{"compound": "amorphous SiOCN with 11% H (modelled as Si40O40N18C10H14)", "system": "reaction Si-N + HCl → Si-Cl + H-N of one molecule with one Si-N bond, at one 1.74 Å bond picked as typical, with the attacked Si bonded to 3 O and 1 N, and the leaving N to 1 H and 2 Si at angles of 107° and 139° to the bond, at the transition state", "method": "r2SCAN+rVV10", "remark": "the glass is a bond-switching model; the attacked bond doesn't fully break", "Bader charge on the attacked Si atom [e]": 3.21, "net Bader charge on the departing N [e]": -1.81, "Bader charge on the Cl atom of the molecule [e]": -0.57, "atoms-in-molecules (AIM) net charge of the transferred hydrogen [e]": 0.43}
{"compound": "OSG network (SiCOH) of composition Si27C18O45H54 with 1.5 silicon atoms per CH3 group", "system": "reaction Si-CH3 + H2 → Si-H + CH4 of one molecule with one Si-CH3 bond, one representative site, still adsorbate-free, r(Si–C) = 1.84 Å, first shell of attacked Si: 3 O + 1 C, of leaving C: 3 H + 1 Si, at 110°, 110° and 111° from the C–Si bond", "method": "r2SCAN+rVV10", "remark": "the glass is a bond-switching model", "Bader charge on the attacked Si atom [e]": 3.15, "net Bader charge on the departing C [e]": -0.76}
{"compound": "amorphous SiCN:H with a hydrogen content of 39 at.% (simulation cell Si36N22C28H54)", "system": "reaction Si-N + CH3OH → Si-OCH3 + H-N of one molecule with one Si-N bond, at one 1.76 Å bond picked as typical, with the attacked Si bonded to 4 N, and the leaving N to 1 H and 2 Si at angles of 112° and 113° to the bond, with the molecule beside it, before it reacts", "method": "r2SCAN+rVV10", "remark": "the glass is a bond-switching model", "Bader charge on the attacked Si atom [e]": 3.08, "net Bader charge on the departing N [e]": -2.01, "Bader charge on the O atom of the molecule [e]": -1.21, "atoms-in-molecules (AIM) net charge of the transferred hydrogen [e]": 0.62}
{"compound": "low-density amorphous SiO2", "system": "reaction Si-O + HF → Si-F + H-O of one molecule with one Si-O bond, at the saddle point, for one site chosen for a low-lying TS (bond length 1.62 Å, attacked Si neighbors: 4 O, leaving O neighbors: 2 Si, Si–O–Si angle: 129°)", "method": "r2SCAN+rVV10", "remark": "the glass is a bond-switching model; the attacked bond doesn't fully break", "Bader charge on the attacked Si atom [e]": 3.27, "net Bader charge on the departing O [e]": -1.57, "Bader charge on the F atom of the molecule [e]": -0.79, "atoms-in-molecules (AIM) net charge of the transferred hydrogen [e]": 0.69}
{"compound": "H-free amorphous silicon oxycarbide with 9 at.% C (Si42C10O64 model)", "system": "reaction Si-O + NH3 → Si-NH2 + H-O of one molecule with one Si-O bond, at one 1.66 Å bond picked as typical, with the attacked Si bonded to 3 O and 1 C, and the leaving O to 2 Si at an angle of 129° to the bond, before the molecule comes", "method": "r2SCAN+rVV10", "remark": "the glass is a bond-switching model", "Bader charge on the attacked Si atom [e]": 3.14, "net Bader charge on the departing O [e]": -1.63}
{"compound": "Si2N2O in the amorphous state", "system": "reaction Si-O + H2 → Si-H + H-O of one molecule with one Si-O bond, molecular precursor state at one scissile bond of 1.63 Å, chosen for a low-energy TS, Si to be attacked linked to 3 O and 1 N, leaving-group O linked to 2 Si at 120° to that bond", "method": "r2SCAN+rVV10", "remark": "a learned potential made the glass", "Bader charge on the attacked Si atom [e]": 3.19, "net Bader charge on the departing O [e]": -1.63, "net atomic charge of the molecule's attacking H from Bader analysis [e]": -0.03, "atoms-in-molecules (AIM) net charge of the transferred hydrogen [e]": 0.03}
{"compound": "hydrogenated a-Si containing 10 atomic percent hydrogen (represented by H12Si108)", "system": "reaction Si-Si + H2 → Si-H + H-Si of one molecule with one Si-Si bond, at one 2.36 Å bond picked as typical, with the attacked Si bonded to 4 Si, and the leaving Si to 4 Si at angles of 88°, 102° and 111° to the bond, in the product", "method": "r2SCAN+rVV10", "remark": "a learned potential made the glass; other bonds change too", "Bader charge on the attacked Si atom [e]": 0.90, "net Bader charge on the departing Si [e]": 0.43, "net atomic charge of the molecule's attacking H from Bader analysis [e]": -0.59, "atoms-in-molecules (AIM) net charge of the transferred hydrogen [e]": -0.65}
{"compound": "ZrSiO4 in the amorphous state", "system": "reaction Si-O + H2O → Si-OH + H-O of one molecule with one Si-O bond, at one 1.64 Å bond picked for a low transition state, with the attacked Si bonded to 4 O, and the leaving O to 1 Si and 2 Zr at angles of 100° and 137° to the bond, at the transition state", "method": "r2SCAN+rVV10", "remark": "a learned potential made the glass; other bonds change too; the highest of 2 saddles; the attacked bond doesn't fully break", "Bader charge on the attacked Si atom [e]": 3.22, "net Bader charge on the departing O [e]": -1.49, "Bader charge on the O atom of the molecule [e]": -1.30, "atoms-in-molecules (AIM) net charge of the transferred hydrogen [e]": 0.65}
{"compound": "carbon-bridged OSG (SiCOH) with bridging CH2:O = 1:3 (model Si32C16O48H32)", "system": "reaction Si-C + NH3 → Si-NH2 + H-C of one molecule with one Si-C bond, at one 1.84 Å bond picked for a low product, with the attacked Si bonded to 3 O and 1 C, and the leaving C to 2 H and 2 Si at angles of 106°, 111° and 117° to the bond, before the molecule comes", "method": "r2SCAN+rVV10", "remark": "the glass is a bond-switching model", "Bader charge on the attacked Si atom [e]": 3.15, "net Bader charge on the departing C [e]": -1.39}
{"compound": "hydrogenated amorphous silicon carbonitride (SiCN:H) with 21% H (modelled as Si46N32C26H28)", "system": "reaction Si-C + NH3 → Si-NH2 + H-C of one molecule with one Si-C bond, at one 1.91 Å bond picked as typical, with the attacked Si bonded to 2 N and 2 C, and the leaving C to 4 Si at angles of 98°, 118° and 137° to the bond, with the molecule beside it, before it reacts", "method": "r2SCAN+rVV10", "remark": "the glass is a bond-switching model", "Bader charge on the attacked Si atom [e]": 2.79, "net Bader charge on the departing C [e]": -2.70, "Bader charge on the N atom of the molecule [e]": -1.21, "atoms-in-molecules (AIM) net charge of the transferred hydrogen [e]": 0.41}
{"compound": "silicon-rich amorphous SiN:H network in which H makes up 13% of the atoms (Si52N56H16 cell)", "system": "reaction Si-Si + HF → Si-F + H-Si of one molecule with one Si-Si bond, at one 2.34 Å bond picked as typical, with the attacked Si bonded to 3 N and 1 Si, and the leaving Si to 3 N and 1 Si at angles of 94°, 101° and 129° to the bond, with the molecule beside it, before it reacts", "method": "r2SCAN+rVV10", "remark": "the glass is a bond-switching model", "Bader charge on the attacked Si atom [e]": 2.40, "net Bader charge on the departing Si [e]": 2.24, "Bader charge on the F atom of the molecule [e]": -0.81, "atoms-in-molecules (AIM) net charge of the transferred hydrogen [e]": 0.67}
{"compound": "amorphous SiO2 with one OH group to six Si (modelled as Si36O75H6)", "system": "reaction Si-O + NH3 → Si-NH2 + H-O of one molecule with one Si-O bond, at one 1.63 Å bond picked for a low transition state, with the attacked Si bonded to 4 O, and the leaving O to 2 Si at an angle of 138° to the bond, with the molecule beside it, before it reacts", "method": "r2SCAN+rVV10", "remark": "the glass is a bond-switching model", "Bader charge on the attacked Si atom [e]": 3.26, "net Bader charge on the departing O [e]": -1.64, "Bader charge on the N atom of the molecule [e]": -1.35, "atoms-in-molecules (AIM) net charge of the transferred hydrogen [e]": 0.48}